According to r2SCAN meta-GGA, Sn4SiGe5 (R3m) has an atomic volume of 27.2 Å^3/atom.
According to DFT (PBEsol), Al2CuAsTe2 (I-4m2) has a heat of formation of -0.32 eV atom⁻¹.
According to HSE12, MgSe (R3m) (+0.8% uniaxial strain along [1-100]) has a computed minimum direct band gap of 3.932 eV. In experiments on unstrained MgSe (zincblende, F-43m), the band gap is 4.0 eV.
At the r2SCAN meta-GGA level, Ga4PAs3 (P3m1) shows an atomic volume of 22.1 Å^3/atom.
At the r²SCAN+D3(BJ) level, GaBP2 (P3m1) shows a hole effective mass (harmonic mean over directions) of 0.321 m_0.
According to HSE06 hybrid DFT, Ta2C (R-3m) (on the lattice of Zr2C) has a computed energy band gap of 0.00 eV. When unstrained Ta2C (hexagonal L'3 type, P63/mmc) is measured, the band gap is 0 eV (a metal, no gap).
At the DFT (PBEsol) level, GaB4P5 (R3m) shows a density of states within about 0.2 eV of the Fermi energy of 0.106 states/eV per atom, a G_Hill of 88.57 GPa, an isotropic Young's modulus in the Voigt–Reuss–Hill (VRH) scheme of 218.6 GPa, a C11 of 251.5 GPa, a C12 of 46.99 GPa and a C13 of 81.66 GPa.
According to DFT-LDA, CrV (Pm-3m) has an atomic volume of 11.6 Å^3/atom.
According to HSE06+D3(BJ), Sn2ZrS4Se2 (Cm) ((010) biaxial strain, ε = -0.75%) has a computed minimum direct band gap of 1.565 eV, an energy relative to the unstrained structure of 0.712 meV/atom and a mean biaxial stress (tension positive) of -0.681 GPa.
At the SCAN level, YHfPt4Al2 (P-6m2) (remark: doubtful: it includes the strain energy of another functional's geometry) shows a heat of formation of -1.41 eV atom⁻¹.
According to PET-MAD-S 1.6 (machine-learned potential), Al4Ba2Si3As (P-4m2) has an atomic volume of 22.1 Å^3/atom.
According to HSE06 hybrid DFT, CaBaOS (P6_3mc) has a C33 of 67.72 GPa, a C44 of 24.28 GPa, a Poisson's ratio (Voigt–Reuss–Hill average) of 0.325, a v_L (polycrystal) of 4.623 km s⁻¹, a polycrystalline transverse sound velocity of 2.357 km s⁻¹ and a Debye temperature (elastic) of 265.7 K.
At the HSE06 hybrid DFT level, Si6Sn2CGe3 (Fmm2) shows a v_L (polycrystal) of 5.964 km s⁻¹, a polycrystalline transverse sound velocity of 3.455 km s⁻¹ and a Debye temperature (elastic) of 409.8 K.
At the HSE06 hybrid DFT level, Fr2Mn2Br5Cl (Amm2) (remark: not the ground state) shows an atomic volume of 34.9 Å^3/atom.
At the HSE06+D3(BJ) level, TiO3 (Cmcm) shows a computed energy band gap of 3.87 eV.
According to MACE-MPA-0 (machine-learned potential), NiNbHfSi3 (Amm2) has an incompressibility of 146 GPa.
At the r2SCAN meta-GGA level, BaSb2Al2O7 (R32) (uniaxial strain ∥ [11-20]: +2.4%) shows a min. optical phonon freq. at Γ (imag. as negative) of 47.93 cm^-1, a mean electronic dielectric constant ε_∞ of 3.245 and a n_∞ (orientational average) of 1.801.
According to SCAN+rVV10, SiSe2 (Ibam) (P = 6 GPa) has a computed minimum direct band gap of 2.004 eV.
According to HSE06 hybrid DFT, Bi3Ca2 (Immm) has an atomic volume of 32.3 Å^3/atom.
According to HSE06 hybrid DFT, MgZn5S3Se3 (P3m1) has a computed energy band gap of 2.80 eV.
At the BEEF-vdW level, 2H-VTe2 (P6_3/mmc) shows a total magnetic moment per atom of 0.33 μB/atom.
At the TASK level, Hg3MgTeSe3 (Cm) shows a CBM effective mass of 0.10 m_0.
According to PET-OMAD-S (machine-learned potential), Zn4OTe3 (P-43m) (-1.5% biaxial strain in the (001) plane) has an atomic volume of 22.7 Å^3/atom.
According to HSE06 hybrid DFT, NbHf2Si (P4/mmm) has a heat of formation of -0.36 eV atom⁻¹.